Simulation summary

* Mg4ZnTe5 (R3m): mTASK theoretical minimum direct energy gap 2.987 eV